Within DFT (r2SCAN), KSrAsO4·8H2O (I4_1md, No. 109) is found to have a mean Bader charge (K) of 0.88 e, a mean Bader charge (Sr) of 1.72 e, a mean Bader charge (H) of 0.62 e, a mean Bader charge (As) of 2.79 e and a mean Bader charge (O) of -1.28 e.

C6H9IO4 (P2_12_12_1, No. 19) was studied in r2SCAN+rVV10, where its mean Bader charge (C) equals 0.47 e, its mean Bader charge (H) equals 0.19 e, its mean Bader charge (O) equals -1.13 e and its mean Bader charge (I) equals 0.03 e.

Within DFT (r2SCAN), Y2Ni2Ga (C2/c, No. 15) is found to have a mean Bader charge (Y) of 1.53 e, a mean Bader charge (Ni) of -1.13 e and a mean Bader charge (Ga) of -0.80 e.

Hf2CuZn3 (Pmm2, No. 25) was studied in DFT (r2SCAN), where its mean Bader charge (Hf) equals 1.41 e, its mean Bader charge (Cu) equals -0.85 e and its mean Bader charge (Zn) equals -0.66 e.

Hf2Ti2C3 (C2/m) was studied in DFT (r2SCAN), where its mean Bader charge (Hf) equals 1.73 e, its mean Bader charge (Ti) equals 1.48 e and its mean Bader charge (C) equals -2.14 e.

Within DFT (r2SCAN), BiGaO3 (P2_1/c, No. 14) is found to have a mean Bader charge (Bi) of 1.94 e, a mean Bader charge (Ga) of 1.94 e and a mean Bader charge (O) of -1.29 e.

Ba2MgAs2 (P21/c) was studied in r2SCAN+rVV10, where its mean Bader charge (Ba) equals 1.29 e, its mean Bader charge (Mg) equals 1.56 e and its mean Bader charge (As) equals -2.07 e.

Within r2SCAN+rVV10, BaZrAs2 (R-3m, No. 166) is found to have a mean Bader charge (Ba) of 1.25 e, a mean Bader charge (Zr) of 1.82 e and a mean Bader charge (As) of -1.54 e.